Within PBEsol, the magnesium germanide Mg2Ge3 [Pnnm, no. 58] is found to have a formation energy from the elements of 0.03 eV per atom. Within PET-MAD-S 1.6 (machine-learned potential), Na3HF2 [P-3m1] is found to have a formation energy from the elements of -2.08 eV per atom. Within PBEsol, LaAlCO [R-3m, no. 166] is found to have a formation energy from the elements of -1.45 eV per atom. Hf2PtSSe5 [P3m1] was studied in rVV10, where its formation energy from the elements equals -1.03 eV per atom. Within PBEsol, BaSrCdAs2 [Cmc21] is found to have a formation energy from the elements of -0.99 eV per atom. ordered Hf0.5Zr0.5Mg5 [C2/m, no. 12] was studied in optB86b-vdW, where its formation energy from the elements equals 0.08 eV per atom. Within HSE06, the scandium silver selenide ScAgSe2 [C2/m, no. 12] is found to have a formation energy from the elements of -1.29 eV per atom. the Pt-Fe-Pd compound Pt2Fe5Pd [I4/mmm, no. 139] was studied in TPSS (remark: doubtful: it includes the strain energy of another functional's geometry), where its formation energy from the elements equals -0.07 eV per atom. Within HSE06, MgPtAgIn [F-43m] is found to have a formation energy from the elements of -0.54 eV per atom. Within N12, Al4NP2Bi [Pmm2, no. 25] (remark: doubtful: it relaxed to a cell whose proportions differ from the given one's by over 8%) is found to have a formation energy from the elements of -0.22 eV per atom. the Mg-Au-In compound MgAu6In [P-6m2, no. 187] was studied in LDA, where its formation energy from the elements equals -0.28 eV per atom. Within HSE06, the cadmium tin selenide CdSnSe2 [P4/mmm, no. 123] is found to have a formation energy from the elements of -0.49 eV per atom.